DFT results

| Crystal | Symmetry | System | Method | Remark | Surface energy [J/m²] |
|---|---|---|---|---|---|
| Pd3Ti2 | Cmcm | (100) slab, film 7.0 angstroms in thickness | vdW-DF2 | doubtful: it includes the strain energy of another functional's geometry | 1.1 |
| AuCsClF2 | C2/m | (100) slab, film 9.4 angstroms in thickness | hybrid DFT (HSE06) | - | 0.2 |
| Pt2La3Ca | Pmc2_1 | (110) slab, film 13.0 angstroms in thickness | PET-OMat-S (machine-learned potential) | - | 0.6 |
| ZrScPSe | R3m | (11-20) slab, film 3.7 angstroms in thickness | PET-OMat-S (machine-learned potential) | - | 1.1 |
| NiFeMn2 | I-4m2 | (100) slab, film 7.0 angstroms in thickness | hybrid DFT (HSE06) | doubtful: it includes the strain energy of another functional's geometry | 0.0 |
| AlIn2NAs2 | I-4m2 | (100) slab, film 4.0 angstroms in thickness | DFT (r2SCAN) | - | 0.6 |
| PtZr2Ge | P2_1/m | (100) slab, film 10.2 angstroms in thickness | hybrid DFT (HSE06) | doubtful: it includes the strain energy of another functional's geometry | 1.8 |
| ZrPd2Cu | Pmmn | (100) surface, 9.1 Å film | EAM (force field) | - | 1.7 |
| Sc4PtAu2Zn | R-3m | (11-20) surface, 4.7 Å film | r2SCAN+SOC | doubtful: it includes the strain energy of another functional's geometry | 1.3 |
| MoWTi2C4 | R3m | (11-20) slab, film 6.1 angstroms in thickness | hybrid DFT (HSE06) | doubtful: it includes the strain energy of another functional's geometry | 3.0 |
| Al5AsSb4 | Imm2 | (100) slab, film 8.6 angstroms in thickness | DFT (PBEsol) | - | 0.6 |
| Ag2CaGe2 | I4/mmm | (100) slab, film 6.4 angstroms in thickness | DFT (PBEsol) | - | 1.0 |
| BiRhBaO6 | P312 | (11-20) slab, film 5.4 angstroms in thickness | DFT (r2SCAN) | doubtful: it includes the strain energy of another functional's geometry | 0.7 |
| PtRu | P4/nmm | (110) slab, film 7.6 angstroms in thickness | BEEF-vdW | doubtful: it includes the strain energy of another functional's geometry | 2.5 |
| SnZnO2 | P-1 | (001) surface, 13.3 Å film | PET-OMAD-S (machine-learned potential) | - | 0.3 |
| Co2ZnSn4 | R-3m | (10-11) surface, 10.8 Å film | r2SCAN+rVV10 | - | 1.2 |